Within HSE06, Sc on Si's site next to vanadium (V, which isn't a vacancy) on Si's site in 4H-SiC (space group P63mc) (in its lowest form at each charge) (remark: its two charges lie on unlike sites or axes; not checked against measurements) is found to have a (0/-1) charge transition level above the VBM at -1.5% hydrostatic volume change of 1.696 eV, a (0/-1) charge transition level above the VBM at +1.5% hydrostatic volume change of 1.598 eV, an ε(0/-1) − E$_{VBM}$ at -2% biaxial (001) strain of 1.629 eV, an ε(0/-1) − E$_{VBM}$ at +2% biaxial (001) strain of 1.487 eV, a Fermi level above E$_{V}$ at which the stable charge state changes between 0 and -1, for the lowest-energy defect orientation at -1% strain under uniaxial stress along [100] of 1.576 eV and a Fermi level above E$_{V}$ at which the stable charge state changes between 0 and -1, for the lowest-energy defect orientation at +1% strain under uniaxial stress along [100] of 1.582 eV.
Within HSE06, the Mg–Sn complex (Mg$_\text{Ga}$–Sn$_\text{Ga}$) in beta-gallium(III) oxide (space group C2/m, #12) (charge-state-specific ground-state geometry) (remark: the supercell may bias an open shell's anisotropy; not checked against measurements) is found to have a (+1/0) charge transition level above the VBM at -1.5% hydrostatic volume change of 0.486 eV, a (+1/0) charge transition level above the VBM at +1.5% hydrostatic volume change of 0.526 eV, an ε(+1/0) − E$_{VBM}$ at -2% biaxial (001) strain of 0.477 eV, an ε(+1/0) − E$_{VBM}$ at +2% biaxial (001) strain of 0.431 eV, a (+1/0) charge transition level above the VBM at -1% strain under uniaxial stress along [100] of 0.507 eV and a (+1/0) charge transition level above the VBM at +1% strain under uniaxial stress along [100] of 0.502 eV.